Crystal; Symmetry; Case; Theory; Mean P–N distance (defect P to 4 N neighbours) [Å]
β-Si3N4; P63/m; pair made of Si-site Hf and Si-site P, defect charge +1, near-Cs geometry, strictly C1; RPBE at r²SCAN's lattice; 1.648